Simulation summary

* HfMo5 in Cmmm: PET-OMat-S (machine-learned potential) (remark: without LO-TO splitting) highest phonon wavenumber at q = 0 (without LO–TO splitting) 246 cm⁻¹